harmonic transition-state theory on RPBE//rev-vdW-DF2 run on reaction Rh(C2H4)2(Cp)* → Rh(cyclo[CCHCHCHCH])(C2H4)2* + H* on Rh(111) precovered with 5.7 NH per nm², slab cell with a surface area of 1.57 nm² (remark: may be too fast, as any rise to the separated fragments isn't counted; the reactant is unbound in this method, so this means little) finished: log10 of the forward rate constant in s⁻¹ (200 °C) = -1.1, log10 of the forward rate constant in s⁻¹ (300 °C) = 1.4, log10 of the forward rate constant in s⁻¹ (400 °C) = 3.1
RPBE on rescaled rev-vdW-DF2 geometries run on Sn substituting for one Ni atom at a depth of 0.3 Å in Ni/Si-terminated NiSi(111), axis convention b < a < c, Sn relaxes away from the substitutional site (remark: the same calculation in rev-vdW-DF2 missed its lab check on pure metals; metastable, as the impurity lies lower away from the site) finished: substitution energy (Sn taken from solid α-Sn, Ni returned to ferromagnetic solid Ni) = 0.76 eV
LAK with a full core hole on r2SCAN geometries run on amorphous In-Ga-Zn oxide (In:Ga:Zn = 2:2:1), O atom (of a hydroxyl; neighbours Ga at 1.86 Å (which has 4 O), Ga at 1.92 Å (6 O); H at 0.996 Å; 1.0 Å from the defect) at interstitial H (charge +1; as a hydroxyl; nearest metals Ga at 2.3 Å, Ga at 2.4 Å, Ga at 2.6 Å, Zn at 2.7 Å and In at 2.7 Å), 1 eV broadening, energy scale calibrated to ZnO's measured peak (remark: not checked against measurements; a learned potential made the glass) finished: peak cross-section of the O K-edge absorption (the only peak) = 1.53 Mb
LC-ωPBE-D3(BJ)/SMD//B3LYP-D4 run on Si–H bond oxidation in SiF3-H by aqueous H2O2, 3 more waters included explicitly, 1 mol dm⁻³ etchant, oxidation proceeds stepwise (remark: this method missed its lab check; no saddle was found, so a constrained structure stands in for it; in ωB97M-V/SMD it lies below a neighboring minimum, so is no barrier from that side) finished: Gibbs energy of the first transition state relative to the separated reactants (Si-O forms and H transfer, 25 °C) = 28.2 kJ/mol
PBEsol + Boltzmann transport run on C54 TiSi2(001) with one adsorbed C atom per cell, 157 Å² surface cell, with a the shortest axis and c the longest (remark: the same calculation in r2SCAN missed its lab check on pure metals; the bare face reconstructs in this cell) finished: diffuseness 1 - p of electron scattering (share of drift momentum lost, 0 if specular) = 0.471, added resistivity times thickness per surface of a thick film (averaged over current directions) = 7.77 μΩ cm nm, added resistivity times thickness per surface of a thick film (current along [100]) = 7.94 μΩ cm nm, added resistivity times thickness per surface of a thick film (current along [010]) = 7.60 μΩ cm nm, diffuse-scattering cross-section per defect = 35.4 Å², rise in resistivity times thickness over the clean surface's, scaled to one defect per nm² = 5.83 μΩ cm nm
DFT-HSE06 run on O-vacancy defect in an a-In-Ga-O film composition of In:Ga = 1:5 (atomic), N = 180 atoms, sample 3 (remark: a learned potential made the glass; not checked against measurements; the RPA puts such levels lower in energy) finished: transition level below conduction band (+2/0, between each charge's most stable site) = -0.07 eV
LAK ΔSCF on r2SCAN geometries run on InGaZnO4 in a low-density amorphous state at 5.53 g/cm³, Zn atom (neighbours O at 1.89, 2.16, 2.19 and 2.29 Å; H at 1.63 Å; nearest metal In at 2.92 Å; 1.63 Å from the defect) at interstitial H (charge -1; as H on metal; nearest metals Zn at 1.6 Å, In at 2.0 Å, Zn at 3.2 Å, Zn at 3.3 Å and In at 3.7 Å) (remark: not checked against measurements; a learned potential made the glass; usually not the lowest form at this charge; without the cell's charged background, about 0.2 eV higher per unit of positive charge) finished: core-level Zn 2p binding-energy shift (relative to its element's mean in the defect-free film) = -0.07 eV
ωB97M-V/SMD//B3LYP-D4 run on TS2 of aqueous Si-N scission by HF2⁻ (silicon nitride modeled as the cluster Si(OH)3-N(SiH3)2), 3 further explicit waters, etchant at 1 mol/L, associative path; at this point: H transfer finished: Si-N Wiberg bond order (bond to the leaving group) = 0.48, intrinsic atomic orbital charge on the central Si = 1.86 e, intrinsic atomic orbital charge on the leaving N = -1.26 e
PBE0-D3(BJ) run on gas-phase reaction HfCl3(NEt2) → HfCl3 + NEt2 (remark: not checked against measurements) finished: bond dissociation enthalpy at 298 K = 387.8 kJ/mol, reaction entropy at 298 K and 1 bar = 180 J/(mol K)
vdW-DF2 run on SiH(NMe2)3 adsorbed on bare CoSi2(111), ending in a Si-Co-Si trilayer, coverage 0.91 per nm², reacted: split into SiC6H18N3 (on Co and Si) and H (on Co), 1 Si-H bond opened (remark: not checked against measurements; other products may be lower) finished: reactive adsorption energy from the gas (negative if exothermic) = -0.60 eV
rev-vdW-DF2 run on Sn_4 cluster on the clean α-Al2O3(0001) surface, putative global minimum, unreacted with the surface (remark: the same calculation in r2SCAN+rVV10 missed its lab check; the flat form isn't level) finished: binding energy per atom against isolated adatoms (positive if bound) = 0.95 eV, energy to detach one atom as an isolated adatom = 1.20 eV, energy to split into adsorbed clusters of 2 and 2 atoms = 1.88 eV
RPBE on rescaled r2SCAN geometries run on excess oxygen atom in a-Ti35Al15N50, in one cell, at the highest saddle of the easiest endless path, with nearby atoms Ti 1.86, Ti 1.95, N 2.51 Å away, without zero-point energy (remark: not checked against measurements; the glass itself settled at a saddle, which makes this unsure; for H in metallic glasses such barriers are mostly above the measured ones; a learned potential made the glass) finished: activation energy of permeation (per atom, from triplet O2 gas) = -1.47 eV, activation energy of diffusion = 3.05 eV
RPBE + defect scattering theory run on cubic Zr3Al in Pm-3m, #221, point defect Al_i (remark: not checked against measurements; a host atom left its site as it relaxed; another form has nearly the same energy) finished: residual resistivity in the dilute limit = 48.9 μΩ cm per at.%
PBE0-D3(BJ) run on gas-phase reaction SnCl3(NEt2) → SnHCl3 + EtN=CHMe (remark: not checked against measurements) finished: activation enthalpy at 298 K (one step) = 213.7 kJ/mol, activation entropy at 298 K and 1 bar (one step) = -6 J/(mol K)
DFT-r2SCAN run on polar orthorhombic HfO2 with Ce substituting for 6.25% of the cations, (111)-oriented film at +2% epitaxial strain, biaxial, one Hf30Ce2O64 special quasirandom structure, uniform switching through the Pbcm phase, oxygen ions passing through the cation planes (remark: the same calculation in r2SCAN+rVV10 missed its lab check; real films switch at far lower fields) finished: intrinsic coercive field from the path's steepest slope (forward) = 18.0 MV/cm, intrinsic coercive field from the path's steepest slope (backward) = 18.3 MV/cm
DFT-HSE06 run on Au-for-S substitution in a freestanding 1T-phase HfS2 monolayer (remark: depends on the cell's size; a lower bound, as the guest's own compounds aren't counted; not checked against measurements) finished: formation energy when neutral (Hf-rich, with Au from fcc Au) = 0.42 eV, formation energy when neutral (S-rich, with Au from fcc Au) = 3.08 eV
r2SCAN-D4//ωB97X-D3(BJ) run on gas-phase oxidative-addition pathway from Ni(PF3)3 + HCl to NiHCl(PF3)3 (remark: the same calculation in ωB97M-V missed its lab check on transition metals' reaction enthalpies; the path may end in a higher isomer of the product) finished: reaction enthalpy at 298 K = -53.7 kJ/mol
DFT-HSE06 run on 4H-SiC in P63mc, Cl on C's site next to a vacancy of C, on the hexagonal site of C and the hexagonal site of C, net spin 0 μB at charge +1 and 1 μB at charge 0 finished: mass-weighted displacement ΔQ between the charge states (+1/0) = 1.45 amu^½ Å, largest displacement of an atom between the charge states (+1/0) = 0.25 Å
DFT-r2SCAN run on amorphous Ga-Zn-O with Ga:Zn = 1:2, Ga atom (bonded to 4 O; 2.87 Å from the defect) at interstitial H (charge -1; as H on metal; nearest metals Ga at 1.6 Å, Zn at 1.8 Å, Zn at 2.8 Å, Ga at 2.9 Å and Ga at 2.9 Å) (remark: such values missed their lab check; a learned potential made the glass; usually not the lowest form at this charge) finished: quadrupole coupling C_Q of ⁷¹Ga = 19.6 MHz, field-gradient asymmetry η = 0.56
harmonic transition-state theory on optB88-vdW//rev-vdW-DF2 run on formation of surface-bound cyclopentadienyl and SiCl2 from adsorbed cyclo[CH(SiCl2)CHCHCHCH] on the Si termination of tetragonal MoSi2(112) (remark: the same calculation in rev-vdW-DF2 missed its lab check on barriers; the surface itself rearranges) finished: log10 of the forward rate constant in s⁻¹ (200 °C) = 0.8, log10 of the forward rate constant in s⁻¹ (300 °C) = 3.1, log10 of the forward rate constant in s⁻¹ (400 °C) = 4.7, log10 of the backward rate constant in s⁻¹ (300 °C, per site at unit coverages) = 6.9
HSE06 on r2SCAN geometries run on amorphous In-Ga-Zn oxide (In:Ga:Zn = 2:1:3), O atom (bonded to 2 In and 2 Zn; to 1 In and 3 Zn without the defect; 3.04 Å from the defect) at an O vacancy holding one H (charge +1; as H on metal; the missing O was bonded to 1 In and 2 Zn; nearest metals Zn at 2.0 Å, Zn at 2.2 Å, In at 2.5 Å, Zn at 3.0 Å and In at 3.1 Å) (remark: such values missed their lab check; a learned potential made the glass) finished: quadrupole coupling C_Q of ¹⁷O = -1.63 MHz
r2SCAN+rVV10 with HSE06 band edges run on rhombohedral antimony(III) telluride, point defect Mo_i (remark: an unsure finite-size correction; a lower state may be missing; this method missed its lab check on levels) finished: zero phonon line (electron capture at charge +1) = 0.27 eV
LC-ωPBE-D3(BJ)/SMD//B3LYP-D4 with no outer waters run on aqueous complexation reaction [In(H2O)6]³⁺ + C7H4O3²⁻ = [In(C7H5O3)(OH)(H2O)4]⁺ + H2O, ligand, in any protonation state: salicylate (remark: the same calculation in ωB97M-V/SMD missed its lab check; the method's mean absolute error on like measurements is 8.8 log units) finished: log10 of the binding constant at 25 °C = 29.6
r2SCAN+rVV10 run on H-covered Ge(111), reaction Ge2H6(g) + H* → GeH3* + GeH4(g) (exchange with a surface group; the molecule's Ge atom gives one of its own H atoms to the leaving group, and takes the surface's) at a surface Ge atom, 1.25 nm² cell finished: length of the new Ge-Ge bond in the product = 2.42 Å, length of the new Ge-H bond in the product = 1.53 Å
DFT-r2SCAN run on amorphous In-Zn oxide (In:Zn = 1:3), Zn atom (bonded to 3 O; 3.03 Å from the defect) at interstitial H (charge +1; as a hydroxyl; nearest metals Zn at 2.3 Å, In at 2.5 Å, Zn at 2.7 Å, Zn at 2.7 Å and Zn at 2.8 Å) (remark: such values missed their lab check; a learned potential made the glass; includes a lasting rearrangement of the glass) finished: quadrupole coupling C_Q of ⁶⁷Zn = 50.6 MHz, field-gradient asymmetry η = 0.28
ωB97M-V//ωB97X-D3(BJ) run on the gas-phase dissociative electron attachment e⁻ + CuCl(C2H4) → CuCl⁻ + C2H4 (remark: not checked against measurements) finished: thermochemical threshold energy at 0 K = 0.29 eV
PBEsol ΔSCF on r2SCAN+rVV10 geometries run on α-cristobalite SiO2(101) with 2.4 OSiMe3 and 2.4 OH per nm², Al atom (bonded to 3 C, and to O of the surface) of intact adsorbed AlMe3, coverage 0.61 per nm² (remark: not checked against measurements; one of several forms of this termination) finished: core-level Al 2p3/2 binding-energy shift (relative to Al bonded to 3 C in gaseous AlMe3) = -2.19 eV
DFT-r2SCAN run on cubic W (tungsten) in Im-3m, #229, freestanding 0.67-nm-thick (110)-oriented thin film, 3 atomic layers thick, top surface covered by an ordered chlorine overlayer at 7 atoms nm⁻², T = 300 K, current ∥ [1-1-1] (remark: not checked against measurements; the adsorbed atoms are so close that they probably repel and overlap) finished: ballistic conductance per width (Fermi level shifted by -0.2 eV) = 8.67 G₀/nm, ballistic conductance per width (Fermi level shifted by -0.1 eV) = 8.49 G₀/nm, ballistic conductance per width (Fermi level shifted by +0.1 eV) = 8.94 G₀/nm, ballistic conductance per width (Fermi level shifted by +0.2 eV) = 8.36 G₀/nm
DFT-HSE06 run on oxygen vacancy with incorporated nitrogen near the interface between amorphous Al2O3 and the amorphous InGaZnO4 beneath it, 2.5 Å deep in a-InGaZnO4, measured from interface 2 (remark: one site in one model) finished: net spin moment (charge state +3) = 2 μB, length of the N atom's shortest bond, to O (charge state +3) = 1.214 Å, intrinsic atomic orbital (IAO) charge of the N atom (charge state +3) = -0.15 e, largest Hirshfeld spin of one atom, on N (charge state +3) = 0.88 μB
RPBE on r2SCAN geometries run on NbN in P-6m2, Al migration by the vacancy mechanism, on Nb's site, paired with a vacancy of Nb (remark: not checked against measurements) finished: solute-vacancy binding energy (positive if they attract) = 0.56 eV
r2SCAN with semicore states run on amorphous Ga2O3, Ga atom (bonded to 4 O at 1.82 to 1.88 Å), defect-free, quenched sample 3 (remark: such values missed their lab check; a learned potential made the glass) finished: quadrupole coupling C_Q of ⁷¹Ga = 25.5 MHz
rev-vdW-DF2 run on β-Si3N4(0001) with 6.0 NH2 and 6.0 NH per nm², band of the scissor of NH2 bonded to Si (one mode per cell) at the reacting site after the step N-H* + SiH3(NiPr2) → N-SiH3* + HNiPr2, 1.5 nm² cell (remark: such values missed their lab check in r2SCAN+rVV10; the product may have lower forms) finished: harmonic wavenumber = 1478 cm-1